DFT results

* monoclinic indium gallium arsenide (In₃GaAs₄) in #8: PET-OMat-S (machine-learned potential) (remark: without LO-TO splitting) ω_max(Γ) 229 cm^-1
* MgZnO2 in P3m1, +2.4% biaxial strain in the (0001) plane: rigid-ion Morse (force field) (remark: without LO-TO splitting) ω_max(Γ) 620 cm^-1
* MgCdZn3O5 in R3m: GGA-PBE (remark: without LO-TO splitting) ω_max(Γ) 601 cm^-1
* gamma-TiAl in #123, +2.4% biaxial strain in the (100) plane: LDA (remark: without LO-TO splitting) ω_max(Γ) 295 cm^-1